DFT results

| Compound | Space group | Functional | Result | expt. |
|---|---|---|---|---|
| YSbO4 | C2/c, monoclinic | HSE06 | calculated direct gap Eg^dir 4.06 eV | - |
| Zn2Be11S12 | I-4m2 | HSE06 | calculated direct gap Eg^dir 1.74 eV | - |
| BC20BrF14 | P-1, triclinic | HSE06 | calculated direct gap Eg^dir 2.72 eV | - |
| Al2TeSe | R3m | HSE06 | calculated direct gap Eg^dir 2.06 eV | - |
| Sn2ZrO6 | C2/m, monoclinic | r²SCAN | calculated direct gap Eg^dir 3.02 eV | - |
| FeCsO2 | Fd-3m, cubic | r2SCAN+U | calculated direct gap Eg^dir 3.97 eV | - |
| YAgP2S6 | P-31c | HSE06+D3 | calculated direct gap Eg^dir 3.21 eV; density 3.50 g cm⁻³; formation energy with respect to competing phases 8 meV atom⁻¹ | - |
| SOF2 | P21, monoclinic | HSE06+D3 | calculated direct gap Eg^dir 7.38 eV; formation energy with respect to competing phases -27 meV atom⁻¹ | - |
| strontiofluorite (SrF2) | - | r2SCAN0 | calculated direct gap Eg^dir 10.31 eV; density 4.35 g cm⁻³ | density 4.2 g/cm³ |
| ordered MgW0.5Mo0.5N2 | P-6m2, hexagonal | HSE06 | calculated direct gap Eg^dir 2.29 eV | - |
| MgSr2H2O2 | I4/mmm, tetragonal | HSE06 | calculated direct gap Eg^dir 4.63 eV; density 3.76 g cm⁻³; formation energy with respect to competing phases 60 meV atom⁻¹ | - |
| B3O2F5 | P21/c, monoclinic | HSE06 | calculated direct gap Eg^dir 10.72 eV | - |